Task: estimate the r2SCAN meta-GGA result for ScZrRuZn (P4mm).
Answer: bulk elastic modulus 120 GPa

Task: estimate the r2SCAN meta-GGA result for ZrSbSe (Immm).
Answer: average Bader volume per Zr atom 14.6 Å³, average Bader volume per Sb atom 28.8 Å³ and average Bader volume per Se atom 27.3 Å³

Task: estimate the r2SCAN+rVV10 result for Ag₂TcBr₄F₂ (P1̄).
Answer: average volume per atom 21.7 Å³ per atom

Task: estimate the r2SCAN meta-GGA result for Ti₂PdC (R3m).
Answer: ρλ product along the least favorable axis 17.0 ×10⁻¹⁶ Ω m² and spin polarisation of the current 1 %

Q: What does r2SCAN meta-GGA give for TiTaAu (P4/nmm)?
A: The Ti–Au nearest-neighbor distance is 2.74 Å and the Ta–Ta nearest-neighbor distance is 2.80 Å.

Task: estimate the r2SCAN+U result for ZnV₄(PO₄)₆ (P1̄).
Answer: P–O nearest-neighbor distance 1.48 Å, V–O nearest-neighbor distance 1.81 Å and Zn–O nearest-neighbor distance 2.01 Å

Q: What does r2SCAN+rVV10 shifted to the HSE06 gap give for K₃YSc₂Se₆ (C2/m)?
A: The index of refraction at 589 nm for light polarized perpendicular to the ab-plane is 2.38, the b-axis refractive index at 589 nm is 2.61 and the refractive index at 589 nm for light polarized along a is 2.61.

Q: What does r2SCAN+rVV10 give for PdNpI₆ (C2/m)?
A: The average volume per atom is 39.1 Å³ per atom.

Task: estimate the r2SCAN+rVV10 result for Cd2AsBr (I-42d).
Answer: energy offset between the first and second valence bands 0.00 eV

Q: What does r2SCAN+rVV10 give for Tl₃YAc₂Te₆ (C2/m)?
A: The average volume per atom is 37.8 Å³ per atom.

Task: estimate the r2SCAN + spin-orbit coupling result for Be4H7Br (Pmn21).
Answer: valence-band spin splitting 43 meV and conduction-band spin splitting Δc 0.00 meV

Task: estimate the r2SCAN meta-GGA result for Ba₃Ir₄Si₁₆ (I4/mmm).
Answer: bandwidth of hyperbolic dispersion 0.00 eV and average interband dielectric loss factor ε″ over the 800–2500 nm band 46

Q: What does r2SCAN+rVV10 give for Y6CoTe5 (C2/m)?
A: The magnitude of ms(Co) with SOC is 0.62 μ_B.

Task: estimate the r2SCAN meta-GGA result for Mg₁₆CoAl₁₂ (Cm).
Answer: ⟨q_Bader⟩(Mg) 1.41 e, ⟨q_Bader⟩(Co) -2.95 e and ⟨q_Bader⟩(Al) -1.63 e

Q: What does r2SCAN meta-GGA give for MgAg₇Zn₂Sb₂ (Cmmm)?
A: The density of states at the Fermi level is 0.28 per eV per atom.

Q: What does r2SCAN meta-GGA give for CaIrSi (P4/nmm)?
A: The reflectance at 450 nm is 37 %, the reflectance at 550 nm is 51 %, the reflectance at 633 nm is 51 % and the reflectance at 650 nm is 51 %.